First-principles data

trivalent silicon defect bonded to three oxygen atoms near the SiO2/Si(001) interface in model 3, 3.6 Å into the amorphous SiO2 from interface 2, total charge 0, reaction: Si• + H2O → Si-OH + H by HISS (remark: one path at one site in one model; the bonds that change differ from those named; the products have a lower arrangement; not checked against measurements) -> energy of the final state relative to the neutral dangling bond alone and H2O in the gas -0.70 eV